Q: What does r2SCAN+rVV10 give for Cu₂HgSe₂SiTe₂ (Fmm2)?
A: The F_vib(50 K) is 26 meV per atom, the F_vib(100 K) is 19 meV per atom, the F_vib(200 K) is -7 meV per atom, the F_vib(298 K) is -43 meV per atom, the F_vib(600 K) is -199 meV per atom and the F_vib(1000 K) is -465 meV per atom.

Task: estimate the r2SCAN+U result for NiO₆Sr₄ (R3̄c).
Answer: F_vib(50 K) 54 meV per atom, F_vib(100 K) 52 meV per atom, F_vib(200 K) 41 meV per atom, F_vib(298 K) 22 meV per atom, F_vib(600 K) -76 meV per atom and F_vib(1000 K) -262 meV per atom

Task: estimate the r²SCAN result for GeNbNi (Pnma).
Answer: F_vib(50 K) 36 meV per atom, F_vib(100 K) 33 meV per atom, F_vib(200 K) 18 meV per atom, F_vib(298 K) -8 meV per atom, F_vib(600 K) -129 meV per atom and F_vib(1000 K) -349 meV per atom

Task: estimate the r²SCAN result for Ba₄InO₈Sb (Cmmm).
Answer: F_vib(50 K) 49 meV per atom, F_vib(100 K) 46 meV per atom, F_vib(200 K) 31 meV per atom, F_vib(298 K) 8 meV per atom, F_vib(600 K) -104 meV per atom and F_vib(1000 K) -309 meV per atom

Q: What does r²SCAN give for O₄RhSb (I4₁md)?
A: The F_vib(50 K) is 76 meV per atom, the F_vib(100 K) is 75 meV per atom, the F_vib(200 K) is 68 meV per atom, the F_vib(298 K) is 55 meV per atom, the F_vib(600 K) is -21 meV per atom and the F_vib(1000 K) is -176 meV per atom.

Q: What does r2SCAN+rVV10 give for AgCd2AlSe4 (I-42m)?
A: The F_vib(50 K) is 26 meV per atom, the F_vib(100 K) is 19 meV per atom, the F_vib(200 K) is -7 meV per atom, the F_vib(298 K) is -43 meV per atom, the F_vib(600 K) is -199 meV per atom and the F_vib(1000 K) is -466 meV per atom.

Task: estimate the r2SCAN+rVV10 result for IN₃Rb₂ (P4/mbm).
Answer: F_vib(50 K) 62 meV per atom, F_vib(100 K) 56 meV per atom, F_vib(200 K) 32 meV per atom, F_vib(298 K) -2 meV per atom, F_vib(600 K) -144 meV per atom and F_vib(1000 K) -386 meV per atom

Task: estimate the r²SCAN result for alpha-NbPd₃.
Answer: F_vib(50 K) 27 meV per atom, F_vib(100 K) 24 meV per atom, F_vib(200 K) 4 meV per atom, F_vib(298 K) -26 meV per atom, F_vib(600 K) -164 meV per atom and F_vib(1000 K) -407 meV per atom

Q: What does r²SCAN give for BaO₆PV (P2₁/c)?
A: The F_vib(50 K) is 82 meV per atom, the F_vib(100 K) is 80 meV per atom, the F_vib(200 K) is 71 meV per atom, the F_vib(298 K) is 54 meV per atom, the F_vib(600 K) is -28 meV per atom and the F_vib(1000 K) is -191 meV per atom.

Q: What does r²SCAN give for Sb2O3 (Pccn)?
A: The F_vib(50 K) is 57 meV per atom, the F_vib(100 K) is 53 meV per atom, the F_vib(200 K) is 39 meV per atom, the F_vib(298 K) is 16 meV per atom, the F_vib(600 K) is -91 meV per atom and the F_vib(1000 K) is -289 meV per atom.

Q: What does r2SCAN+U give for Mg₅O₆V (C2/m)?
A: The F_vib(50 K) is 73 meV per atom, the F_vib(100 K) is 72 meV per atom, the F_vib(200 K) is 68 meV per atom, the F_vib(298 K) is 57 meV per atom, the F_vib(600 K) is -12 meV per atom and the F_vib(1000 K) is -159 meV per atom.

Q: What does r2SCAN+rVV10 give for PbSnTe₂ (R3m)?
A: The F_vib(50 K) is 12 meV per atom, the F_vib(100 K) is 2 meV per atom, the F_vib(200 K) is -34 meV per atom, the F_vib(298 K) is -83 meV per atom, the F_vib(600 K) is -276 meV per atom and the F_vib(1000 K) is -592 meV per atom.

Task: estimate the r2SCAN+U result for Be₃Mn₄O₁₂SeSi₃ (P4̄3n).
Answer: F_vib(50 K) 88 meV per atom, F_vib(100 K) 87 meV per atom, F_vib(200 K) 79 meV per atom, F_vib(298 K) 66 meV per atom, F_vib(600 K) -7 meV per atom and F_vib(1000 K) -156 meV per atom

Q: What does r2SCAN+rVV10 give for P-aurous bromide?
A: The F_vib(50 K) is 16 meV per atom, the F_vib(100 K) is 6 meV per atom, the F_vib(200 K) is -29 meV per atom, the F_vib(298 K) is -75 meV per atom, the F_vib(600 K) is -261 meV per atom and the F_vib(1000 K) is -567 meV per atom.

Task: estimate the r²SCAN result for BF₃OSr (P2₁/c).
Answer: F_vib(50 K) 80 meV per atom, F_vib(100 K) 78 meV per atom, F_vib(200 K) 67 meV per atom, F_vib(298 K) 50 meV per atom, F_vib(600 K) -37 meV per atom and F_vib(1000 K) -205 meV per atom

Task: estimate the r2SCAN+U result for Ba4MnSb3O12 (Im-3m).
Answer: F_vib(50 K) 48 meV per atom, F_vib(100 K) 46 meV per atom, F_vib(200 K) 33 meV per atom, F_vib(298 K) 11 meV per atom, F_vib(600 K) -96 meV per atom and F_vib(1000 K) -295 meV per atom

Task: estimate the r²SCAN result for Sm2(CN2)3 (C2/m).
Answer: F_vib(50 K) 107 meV per atom, F_vib(100 K) 105 meV per atom, F_vib(200 K) 97 meV per atom, F_vib(298 K) 81 meV per atom, F_vib(600 K) 3 meV per atom and F_vib(1000 K) -150 meV per atom

Q: What does r²SCAN give for Cr₂MnNa₂Se₆ (C2/m)?
A: The F_vib(50 K) is 30 meV per atom, the F_vib(100 K) is 26 meV per atom, the F_vib(200 K) is 7 meV per atom, the F_vib(298 K) is -22 meV per atom, the F_vib(600 K) is -157 meV per atom and the F_vib(1000 K) is -395 meV per atom.

Q: What does r²SCAN give for tetragonal barium dioxide?
A: The F_vib(50 K) is 46 meV per atom, the F_vib(100 K) is 43 meV per atom, the F_vib(200 K) is 26 meV per atom, the F_vib(298 K) is 0.0 meV per atom, the F_vib(600 K) is -121 meV per atom and the F_vib(1000 K) is -338 meV per atom.

Q: What does r²SCAN give for CaO₆RhRu (P3̄1c)?
A: The F_vib(50 K) is 65 meV per atom, the F_vib(100 K) is 64 meV per atom, the F_vib(200 K) is 55 meV per atom, the F_vib(298 K) is 38 meV per atom, the F_vib(600 K) is -48 meV per atom and the F_vib(1000 K) is -218 meV per atom.

Task: estimate the r2SCAN+rVV10 result for AgCuGeTe₄Zn (I4̄).
Answer: F_vib(50 K) 21 meV per atom, F_vib(100 K) 14 meV per atom, F_vib(200 K) -13 meV per atom, F_vib(298 K) -52 meV per atom, F_vib(600 K) -215 meV per atom and F_vib(1000 K) -491 meV per atom

Task: estimate the r²SCAN result for beta-copper divanadate (C2/c).
Answer: F_vib(50 K) 71 meV per atom, F_vib(100 K) 70 meV per atom, F_vib(200 K) 59 meV per atom, F_vib(298 K) 42 meV per atom, F_vib(600 K) -47 meV per atom and F_vib(1000 K) -219 meV per atom

Task: estimate the r²SCAN result for LiScP2O7 (P21).
Answer: F_vib(50 K) 94 meV per atom, F_vib(100 K) 93 meV per atom, F_vib(200 K) 87 meV per atom, F_vib(298 K) 74 meV per atom, F_vib(600 K) 5 meV per atom and F_vib(1000 K) -138 meV per atom

Task: estimate the r2SCAN+rVV10 result for uranium oxide tribromide (P4₂/mnm).
Answer: F_vib(50 K) 26 meV per atom, F_vib(100 K) 18 meV per atom, F_vib(200 K) -9 meV per atom, F_vib(298 K) -48 meV per atom, F_vib(600 K) -210 meV per atom and F_vib(1000 K) -483 meV per atom